## beta-InSe (P63/mmc), Hg substituting for In, 1 in 16
HSE06+D3(BJ) results
remark: doubtful
net μ_spin per cell: 0.500 μB
highest spin moment of any atom: 0.047 μB

## BaMnCO3F2 (P6_3/m), neutral Vac_Ba defect, 48-atom cell
r2SCAN results
net μ_spin per cell: 28 μB

## Pt3Al (I4/mcm), Cr_Al defect, 1 in 8
r²SCAN+rVV10 results
remark: doubtful
net μ_spin per cell: 2.786 μB

## high-temperature hexagonal BaAl2O4, P_O defect (5-fold site), 1 in 24
LDA results
net μ_spin per cell: 1 μB
highest spin moment of any atom: 0.745 μB

## BaGd2PdO5 (P4/mbm), Rb_Ba defect, 1 in 4
r2SCAN results
net μ_spin per cell: 55 μB
highest spin moment of any atom: 6.909 μB

## InCrO2 (R-3m), Ni_Cr defect, 1 in 7
vdW-DF2 results
remark: doubtful: the moment doesn't fit the electron count, so bands are partly filled on this k-mesh
net μ_spin per cell: 17.4 μB
highest spin moment of any atom: 2.700 μB

## MgS (P4_2/mnm), As_S defect, 1 in 16
r²SCAN+SOC results
net μ_spin per cell: 0.996 μB
highest spin moment of any atom: 0.348 μB
max. abs. orbital moment on a single atom: 0.027 μB

## Ti2Ta2Co (I4/mmm), neutral Co_Ta defect, 25-atom cell
optB86b-vdW results
remark: doubtful
net μ_spin per cell: 0.955 μB

## Na2PbMnBr6 (R3), S_Br defect (site 1 of 2), 1 in 18
r²SCAN+rVV10 results
net μ_spin per cell: 14 μB
highest spin moment of any atom: 4.595 μB

## MgTiF6 (R-3), Sb substituting for Ti, 1 in 4
WC results
net μ_spin per cell: 1 μB
highest spin moment of any atom: 0.294 μB

## orthorhombic CuGeO3, Sb_Ge defect, 12.5% Sb
r²SCAN+rVV10 results
remark: not the ground state
net μ_spin per cell: 7.001 μB
highest spin moment of any atom: 0.707 μB

## In2GaAl3Sb6 (Pmm2), neutral Vac_In defect, 48-atom cell
DD-r²SCANH results
remark: doubtful
net μ_spin per cell: 1 μB

## Cs2Li2TiO4 (P-1), neutral Li vacancy (4-fold site), 36-atom cell
PBEsol+U results
net μ_spin per cell: 1 μB
highest spin moment of any atom: 0.186 μB

## La2ZnCrO6 (R-3), neutral Vac_La defect, 40-atom cell
PBEsol+U results
net μ_spin per cell: 5 μB
highest spin moment of any atom: 1.985 μB

## Ca4Bi2O (I4/mmm), neutral Vac_Ca defect (10-fold site), 35-atom cell
r²SCAN+D3(BJ)-ATM results
remark: doubtful: the moment doesn't fit the electron count, so bands are partly filled on this k-mesh
net μ_spin per cell: 0.506 μB
highest spin moment of any atom: 0.052 μB

## VSnPt2Se8 (P2/m), Nb_Sn defect, 1 in 4
HSE06 results
remark: doubtful: the cells may differ in a second way, such as a distortion that only some of them made, so their differences needn't come from the stated change
net μ_spin per cell: 6.397 μB
highest spin moment of any atom: 1.823 μB

## AuCoF6, Ni substituting for Co in a sheet, 1 in 4
BEEF-vdW results
net μ_spin per cell: 13 μB
highest spin moment of any atom: 2.986 μB

## Sr3GeO5 (I4/mcm), B_Ge defect, 1 in 4
r²SCAN+D3(BJ)-ATM results
net μ_spin per cell: 1 μB
highest spin moment of any atom: 0.168 μB

## Sc4N2Te3 (Pnma), Cl_Te defect (4-fold site), 1 in 12
WC results
remark: doubtful
net μ_spin per cell: 0.325 μB
highest spin moment of any atom: 0.067 μB

## LaAl3O6 (C2/c), Sr_La defect, 1 in 4
vdW-DF-cx results
net μ_spin per cell: 1 μB
highest spin moment of any atom: 0.394 μB

## SrB2PtO6 (R-3), Ge_B defect, 1 in 8
PBEsol results
net μ_spin per cell: 1 μB
highest spin moment of any atom: 0.508 μB

## Cs3MgH5 (I4/mcm), Sb_Mg defect, 1 in 4
vdW-DF2 results
net μ_spin per cell: 1.002 μB
highest spin moment of any atom: 0.176 μB

## RbAuS2O8 (P-1), neutral H_i defect, 36-atom cell
PBEsol results
net μ_spin per cell: 1 μB
highest spin moment of any atom: 0.472 μB

## Ca3Cu2Zn2P4 (P-3m1), neutral Zn_P defect (4-fold site), 44-atom cell
LDA results
remark: doubtful
net μ_spin per cell: 0.000 μB
highest spin moment of any atom: 0.000 μB

## VMn2Se3 (Pm), Os substituting for Mn (8-fold site), 1 in 8
vdW-DF2 results
remark: doubtful: the moment doesn't fit the electron count, so bands are partly filled on this k-mesh
net μ_spin per cell: 2.561 μB
highest spin moment of any atom: 3.334 μB

## CuInHf2O6 (R3), neutral Hf vacancy (site 1 of 2), 40-atom cell
r²SCAN+D3(BJ) results
remark: doubtful
net μ_spin per cell: 4 μB
highest spin moment of any atom: 0.851 μB

## SrZrGe2O7 (C2), Ga_Ge defect, 1 in 6
r²SCAN+D3(BJ) results
net μ_spin per cell: 1 μB
highest spin moment of any atom: 0.698 μB

## GeCu2O4 (Fddd), W substituting for Ge, 1 in 4
r2SCAN results
net μ_spin per cell: 0.000 μB
highest spin moment of any atom: 0.561 μB

## MgCd2Zn3Te6 (Pmm2), neutral Vac_Zn defect (site 3 of 3), 24-atom cell
WC results
remark: doubtful
net μ_spin per cell: 0.241 μB
highest spin moment of any atom: 0.099 μB

## Gd3CoAlS7 (P6_3), neutral Co_Gd defect, 24-atom cell
r2SCAN results
net μ_spin per cell: 37 μB
highest spin moment of any atom: 6.777 μB

## Sr2TaN3 (C2/c), Se_N defect (site 1 of 4), 1 in 12
LDA results
remark: doubtful
net μ_spin per cell: 0.388 μB
highest spin moment of any atom: 0.029 μB

## Fr4AuCl3 (Cmmm), neutral Au_i defect, 32-atom cell
AM05 results
net μ_spin per cell: 1 μB
highest spin moment of any atom: 0.149 μB